Simulation summary

Crystal & Functional & Formation enthalpy [eV per atom] & experimental value \\
\hline
monoclinic CrSrO$_{4}$ & DFT-LDA & -2.68 & formation enthalpy -1435 kJ/mol, or -2.479 eV/atom (monoclinic) \\